Simulation summary

1. bare Pt(111) slab, Ru atom (in C8H10O2Ru; bonded to 6 C, and to Pt of the surface) of the adsorbed product of the step Ru(dmbd)(CO)3 → Ru(dmbd)(CO)2* + CO* (dmbd = 2,3-dimethylbutadiene), adsorbed at an areal density of 0.94/nm²: r²SCAN+rVV10 (remark: the program warned about the relaxation's electronic state; the product may have lower forms) shortest Ru–C bond length 2.00 Å, maximum bond distance r_max(Ru–C) 2.26 Å, Ru–Pt bond length to the surface 2.59 Å, perpendicular height above the outermost heavy atom of the adsorbate-free substrate 2.2 Å
2. Ru(0001)-p(2×2)-O (θ = 1/4, hcp sites), Ru atom (in C5H5Ru; bonded to 5 C, and to O and Ru of the surface) of the adsorbed product of the step RuCp2 → Ru(C5H5)* + C5H5*, adsorbed at an areal density of 0.99/nm²: r²SCAN+rVV10 (remark: the product may have lower forms) shortest Ru–C bond length 2.15 Å, maximum bond distance r_max(Ru–C) 2.22 Å, Ru–O bond length to the surface 1.98 Å, Ru–Ru(surface) bond distance 2.64 Å, perpendicular height above the outermost heavy atom of the adsorbate-free substrate 1.1 Å
3. bare Ir(111), Ru atom (in C5H5Ru; bonded to 5 C, and to 3 Ir of the surface) of the adsorbed product of the step RuCp2 → Ru(C5H5)* + C5H5*, coverage 0.98 per nm²: r²SCAN+rVV10 (remark: the product may have lower forms) shortest Ru–C bond length 2.23 Å, maximum bond distance r_max(Ru–C) 2.24 Å, shortest adsorbate–surface Ru–Ir distance 2.48 Å, longest Ru–Ir bond length to the surface 2.50 Å, perpendicular height above the outermost heavy atom of the adsorbate-free substrate 1.9 Å
4. hydroxylated monoclinic HfO2 (-111) facet with 2.3 terminal OH and 2.3 μ-OH groups per nm², Ru atom (in C5H5Ru; bonded to 5 C, and to 3 O and Hf of the surface) of the adsorbed product of the step O-H* + RuCp2 → O-Ru(C5H5)* + CpH, adsorbed at an areal density of 0.76/nm²: r²SCAN+rVV10 (remark: the product may have lower forms) shortest Ru–C bond length 2.13 Å, maximum bond distance r_max(Ru–C) 2.15 Å, shortest adsorbate–surface Ru–O distance 2.10 Å, longest Ru–O bond length to the surface 2.24 Å, Ru–Hf bond length to the surface 2.83 Å, perpendicular height above the outermost heavy atom of the adsorbate-free substrate 0.2 Å